First-principles data

DFT-PBEsol gives MgCd3Se4 (space group C2/m) a V/N of 21.9 Å³ per atom.
DFT-HSE06 gives orthorhombic Ru$_{2}$Co$_{3}$PtAl$_{2}$ (space group Pmmm) (remark: doubtful: it relaxed to a cell whose proportions differ from the given one's by over 8%) a formation energy of 0.03 eV atom⁻¹.
GFN1-xTB (tight binding) predicts that orthorhombic InAl$_{2}$As$_{3}$ (space group Imm2) (+2% uniaxial strain along [001]) has a V/N of 22.9 Å³ per atom.
DFT-PBEsol gives orthorhombic Mn$_{3}$CuAl$_{4}$ (space group Pmmm) (+2.4% biaxial strain in the (001) plane) a lattice parameter along the a axis of 2.918 angstrom, a unit-cell parameter b of 4.276 angstrom, a unit cell dimension c of 8.255 angstrom, a density of 5.422 g/cm3, a nearest-neighbor distance averaged over all atoms of 2.521 angstrom and a shortest Cu–neighbor distance in the first coordination shell of 2.549 angstrom.
DFT-HSE06 gives orthorhombic CaB$_{2}$O$_{4}$ (space group Cccm) a calculated E$_{gap}$ of 7.45 eV.
OFR2 predicts that orthorhombic CrRh (space group Pmma) (+3.6% shear strain between [010] and [001]) has a density of states N(E) averaged over approximately E$_{F}$ ± 0.2 eV of 1.028 states/eV per atom, an average Fermi velocity of 3.429 10⁵ m/s, a strain energy per atom of 5.830 meV per atom and a shear stress σ$_{s}$ of 4.116 GPa.
HSEsol+SOC gives monoclinic La$_{3}$Au$_{2}$Sn$_{4}$ (space group C2/m) a V/N of 27.0 Å³ per atom.
rev-vdW-DF2 gives monoclinic TaPtS$_{4}$ (space group P2/m) (on the lattice of TaPtSe4) a calculated E$_{gap}$ of 0.00 eV.
rMS-RPBEl predicts that cubic SrPbO$_{3}$ (space group Pm-3m) has a density of states N(E) averaged over approximately E$_{F}$ ± 0.2 eV of 0.188 states/eV per atom.
TM gives tetragonal Ti$_{2}$IrRhCo$_{2}$Al$_{2}$ (space group P-4m2) (remark: doubtful: it includes the strain energy of another functional's geometry) a formation energy of -0.81 eV atom⁻¹.
rev-vdW-DF2 gives trigonal TiMo$_{2}$SSe$_{5}$ (space group P3m1) a V/N of 20.1 Å³ per atom.
DFT-PBEsol predicts that K2Mg2SbBi (space group P4mm) (remark: doubtful) has a direction-averaged optical dielectric constant of 9.125 and a mean long-wavelength refractive index of 3.021.